breithauptite (NiSb) [P63/mmc] was studied in PBE, where its heat of formation equals -0.26 eV/atom. When it is measured, the formation enthalpy is -66 kJ/mol (hexagonal, 298 K).
ilmenite-type NaBiO$_3$ was studied in HSE06, where its heat of formation equals -1.10 eV/atom.
Within r²SCAN, Pb3(AsO4)2 [C2] is found to have a heat of formation of -1.45 eV/atom. In experiments on Pb3(AsO4)2 (P21/c), the formation enthalpy is -1780.2 kJ/mol, or -1.4193 eV/atom (298 K).
Within r2SCAN+rVV10, NaIn$_2$Cl$_3$ [No. 65] is found to have a heat of formation of -1.35 eV/atom.
Within r²SCAN, BaLu$_2$NiO$_5$ [No. 127] is found to have a heat of formation of -3.03 eV/atom.
Within r²SCAN, Sr3SiO5 [P4/ncc] is found to have a heat of formation of -3.22 eV/atom.
zinc-blende AlN was studied in r2SCAN+rVV10, where its heat of formation equals -1.65 eV/atom. Experiment gives AlN (P63mc) a formation enthalpy of -318 kJ/mol (298.15 K).
Within r2SCAN+rVV10, Cu$_2$SiSe$_3$ [No. 9] is found to have a heat of formation of -0.34 eV/atom.
Tl2Ta2O7 [Fd-3m] was studied in r²SCAN, where its heat of formation equals -2.27 eV/atom.
Ti$_2$Pt$_3$Al$_8$ [No. 123] was studied in r²SCAN, where its heat of formation equals -0.79 eV/atom.
CsRh$_2$Si$_2$ [No. 139] was studied in PBE, where its heat of formation equals -0.51 eV/atom.
NbCuB [No. 63] was studied in r²SCAN, where its heat of formation equals -0.43 eV/atom.
B2 ZrZn was studied in r2SCAN+rVV10, where its heat of formation equals -0.33 eV/atom.
Cu$_5$Hg$_2$Ga$_5$Cl$_{24}$ [No. 3] (non-spin-polarized) was studied in r²SCAN, where its heat of formation equals -1.01 eV/atom.
Nb2Pb2C [P-3m1] was studied in r²SCAN, where its heat of formation equals -0.25 eV/atom.
Within r²SCAN, YPt2Si [Pnma] is found to have a heat of formation of -1.24 eV/atom.